According to r2SCAN+rVV10, CF4 adsorbed on GaN(0001) with OH on 3/4 of the top Ga atoms and H2O on the remaining 1/4 (intact molecule, surface coverage 0.95 nm^-2) (remark: the slab has an unscreened polarization field; the surface is metastable, as it has a lower form) has a shortest adsorbate-surface F(ads)···H(surf) contact (non-bonded) of 2.45 Å and a maximum adsorption-induced C–F bond length change of -0.002 Å.